Q: What does GGA-PBEsol give for ordered W0.5Mo0.5O3 in P21/m?
A: The lattice constant a is 3.963 Å, the lattice constant b is 5.302 Å, the lattice constant c is 10.61 Å, the density is 5.597 g/cm³, the mean distance to the nearest neighbour is 1.818 Å and the β of the conventional cell is 90.01 °.

Task: estimate the PET-OMat-S (machine-learned potential) result for intermetallic NiCu3Al4 in P4/mmm ((110) in-plane biaxial strain of +1.5%, no out-of-plane cell relaxation).
Answer: energy relative to the unstrained cell 4.992 meV/atom and mean in-plane stress, positive in tension 3.981 GPa